Calculated properties

triclinic SrPbLa2Ni2Ru2O12 [P1] was studied in r2SCAN, where its maximum atomic magnetic moment μ_max equals 1.63 μB and its energy change from FM to the most stable non-FM ordering equals -22 meV per magnetic atom.